First-principles data

wurtzite (B4) ZnO with a bare (10-10) surface, surface Zn atom (bonded to 3 O, and to O of the adsorbate; 0.1 Å above the adsorbate-free surface's top heavy atom) beside reacted acetic acid (split into C2H3O2 (on Zn) and H (on O)), coverage 0.75 × 10¹⁴ cm⁻²
functional: PBEsol ΔSCF on r2SCAN+rVV10 geometries
remark: other products may be lower
Zn 2p3/2 core-level shift with respect to the substrate line: 0.02 eV